1. Si (elemental silicon) (space group Fd-3m, cubic), recoiling Si atom, bonded to 4 Si, 144-atom cell at 0 K, kicked along [-1 0.03 0.54], 40° from pointing at a bonded neighbour, on a line that passes 1.1 Å from the Si atom 3.7 Å ahead, one trajectory after a recoil of 35.7 eV: r2SCAN molecular dynamics (remark: from the last frame, without relaxing) residual Si vacancy count 1, final count of defect atoms (interstitials + shifted atoms + antisites) 1, number of atoms that replaced another atom of the same element 2, final PKA displacement 4.3 Å